DFT results

- a 4-layer stack of InSe in AbbA BaaB AbbA BaaB stacking, sites lettered from the bottom, anions in capitals: LDA (remark: not checked against measurements) mean electrostatic potential at layer 2's atoms minus layer 1's (from the bottom) 17.7 mV, mean electrostatic potential at layer 3's atoms minus layer 2's (from the bottom) 0.0 mV, mean electrostatic potential at layer 4's atoms minus layer 3's (from the bottom) -17.7 mV
- H-covered Si0.75Ge0.25(001)-2×1, strained to the lattice of Si (−1.0%), reaction Si3H8(g) + H* → SiH3* + Si2H6(g) (exchange with a surface group; the molecule's Si atom gives one of its own H atoms to the leaving group, and takes the surface's) at a surface Si atom, 2.36 nm² cell: transition-state theory on rev-vdW-DF2//r2SCAN+rVV10 (remark: not checked against measurements; one random arrangement of the alloy) log10 of the rate of crossing the barrier in s⁻¹ (from the gas at 1 Torr, per free site, 400 °C) -8.8, log10 of the rate of crossing the barrier in s⁻¹ (from the gas at 1 Torr, per free site, 600 °C) -6.4, log10 of the rate of crossing the barrier in s⁻¹ (from the gas at 1 Torr, per free site, 800 °C) -4.8, log10 of the rate of crossing the barrier in s⁻¹ (from the gas at 1 Torr, per free site, 1000 °C) -3.7, log10 of the rate constant of crossing the barrier in s⁻¹ (from the adsorbed state, 400 °C) 0.1, log10 of the rate constant of crossing the barrier in s⁻¹ (from the adsorbed state, 600 °C) 3.1
- amorphous 2:1:2 indium-gallium-zinc oxide, O atom (bonded to 3 In and 1 Ga; 3.11 Å from the defect) at an O vacancy (charge 0; the missing O was bonded to 2 In and 2 Zn; nearest metals In at 2.0 Å, In at 2.2 Å, Zn at 2.6 Å, Zn at 3.1 Å and In at 3.7 Å): r2SCAN (remark: not checked against measurements; a learned potential made the glass; it may ionize in a larger cell; with the core hole its sign may differ) initial-state O 1s binding-energy shift (relative to its element's mean in the defect-free film) -0.11 eV, initial-state O 1s binding-energy shift (relative to the same atom without the defect) -0.17 eV
- bare Ru(0001), reaction Ru(chd)(CO)3 → C9H7O3Ru* + H* (by C-H scission; Ru(chd)(CO)3 = tricarbonyl(1,3-cyclohexadiene)ruthenium) at a full inhibitor layer of butylphosphonic acid (bound by BuPO3H2 → PC4H10O3* + ½ H2; 5.7 per nm²), less one molecule per cell,, 1.57 nm² cell: r2SCAN+rVV10 (remark: not checked against measurements; the reference layer relaxed to a lower form) reaction energy (from the separated reactants to the adsorbed products) 1.54 eV
- α-quartz SiO2 in P3221, Cr on Si's site, charge -1, spin 3/2, about C2 symmetry, nucleus: Si with 4 O at 1.58 to 1.63 Å, 3.16 Å from the atom with the most spin, mean of 2 alike: DD-PBE0 on HSE06 geometries (remark: the isotropic part lacks core polarization) isotropic ²⁹Si hyperfine coupling a -5.83 MHz, axial ²⁹Si hyperfine coupling b (A∥ = a + 2b) -0.84 MHz
- bare rutile SnO2(110), ordered monolayer of the phosphonic acid C18H39O3P (R-PO(OH)2 → RPO3H* + H*, R = octadecyl, H* on a surface anion), 3.11 molecules/nm², 2 per cell: r2SCAN+rVV10 on rev-vdW-DF2 geometries (remark: not checked against measurements; sensitive to the slab's thickness; a proton has passed between the heads, so the equation gives their average form) reaction energy per molecule (from the uncoated surface and the gas, negative if favourable) -5.12 eV
- the gas-phase reaction In(NHtBu)3 → In(NHtBu)2 + NHtBu: PBE0-D3(BJ) In-N distance to the leaving ligand in the reactant 2.037 Å, total Wiberg-Mayer bond order to the leaving ligand 0.89, relaxed force constant of the bond that breaks 234 N/m, Bader charge on the leaving ligand in the reactant -0.53 e, electronic dissociation energy to unrelaxed fragments 284 kJ/mol
- OH-terminated amorphous Al2O3 (7.2 OH nm⁻²), reaction O-H* + MoCl5 → O-MoCl4* + HCl at a full inhibitor layer of acetylacetone (enol) (bound by Hacac + OH* → C5H7O2* + H2O; 3.6 per nm²), 10 Pa gas pressure, 1.11 nm² cell: transition-state theory on optB88-vdW//r2SCAN+rVV10 (remark: not checked against measurements; a surface atom is drawn up, over an unknown barrier; an unconfirmed saddle; one patch of a glass that a learned potential made; the adsorbed precursor is ionized, so this holds only at about one per cell; the slab has a lower form; with estimated vibrations) Arrhenius activation energy of the reaction from the adsorbed state (400 °C) 1.86 eV, log10 of the rate constant of the reaction from the adsorbed state in s⁻¹ (400 °C) -3.6